| Formula | Symmetry | System | Method | Remark | Result |
|---|---|---|---|---|---|
| Tc$_2$LaNaO$_6$ | Pmn2$_1$ | - | r2SCAN+rVV10 | - | net moment 0.00 μB per atom |
| Pd5CuBi4 | Pmm2 | no spin | r²SCAN | - | bulk modulus 104 GPa |
| TbMg8 | P-3m1 | no spin | GGA-PBE | - | volume 24.1 Å³ per atom |
| Cs$_2$Po | Pnma | - | optB86b-vdW | - | volume 50.7 Å³ per atom |
| V$_4$CaO$_9$ | P4/n | - | r2SCAN+U | - | energy of formation -2.66 eV per atom |
| BiHf4Te3 | P-6m2 | - | r²SCAN | - | volume 23.8 Å³ per atom |
| TcHgCs$_2$Br$_6$ | Fm$\bar{3}$m | - | r²SCAN | - | density 4.63 g/cm³; energy above competing phases 64 meV/atom; cohesive energy 2.77 eV/atom |
| NdPdCd2 | Cmcm | - | GGA-PBE | 4f moments left out | net moment 0.00 μB per atom |